DFT results

Task: estimate the r2SCAN result for the recoil ejection of Hf from the surface of adsorbate-free monoclinic HfO2(-111) (1.31 nm² cell at 0 K, Hf with 6 Hf-O bonds to the surface lying 0.91 Å below the highest atom, kick at 25° from the outward normal and a random open azimuth).
Answer: mean d_Hf-O to the surface prior to the kick 2.13 Å, pre-kick Bader charge of the kicked Hf 2.60 e and average Bader charge on the bonded O neighbours prior to recoil -1.30 e